Computed values

HfTi2Si2 (P4/mbm), (101) surface, 7.5 Å film by r²SCAN => nearest-neighbor distance averaged over all atoms 2.541 Å, vertical distance between the film's topmost and bottommost nuclei 6.758 Å, smallest interatomic separation 2.380 Å
Zr2Sn, slab model of the (100) surface, approximately 8 Å thick, with Ge on the outermost Sn sites by GGA-PBEsol => nearest-neighbor distance averaged over all atoms 2.773 Å, geometric thickness (center to center of the outermost atoms) 6.173 Å, distance from a substituted site to the nearest host atom in the film 2.721 Å
ordered In0.75Ga0.25As (#156), (11-20) surface plane, 4.2 Å thick film by r²SCAN => nearest-neighbor distance averaged over all atoms 2.515 Å, vertical distance between the film's topmost and bottommost nuclei 2.741 Å, smallest interatomic separation 2.395 Å
AuNiBi2 (#164), (10-10) surface plane, 11.3 Å thick film by r²SCAN => nearest-neighbor distance averaged over all atoms 2.703 Å, vertical distance between the film's topmost and bottommost nuclei 9.804 Å, smallest interatomic separation 2.688 Å